Calculated properties

orthorhombic disilicon dinitride oxide (Cmc2₁), Vac_N defect, charge +1, atom: N with 3 Si at 1.70 to 1.75 Å, 2.7 Å from the defect by r²SCAN (remark: the vacancy's electrons may be shared out unevenly) => net Bader charge on N in the ground state -2.29 e, Bader charge difference Δq of N (defective minus pristine crystal) 0.02 e